Computed values

With HSE06 + spin-orbit coupling, we obtain for Ga for Si in the film (site 8, with 7 Ti and 2 Si as neighbours) at a contact of amorphous Ti0.50Si0.50 on Si, sample 15 an E_seg (bulk → site) of -0.761 eV and an electron Schottky barrier shift ΔφBn of -0.0804 eV.
Calculations on Se substituting for Si on the film side of the interface between Si and amorphous Ti₀.₅₀Si₀.₅₀ (sample 10, site 9, coordinated by 5 Ti and 1 Si) with r2SCAN (VASP, relaxed) yield an E_seg (bulk → site) of -1.65 eV, an electron Schottky barrier shift ΔφBn of -0.0263 eV and a volume increase due to the dopant of 1.62 Å3.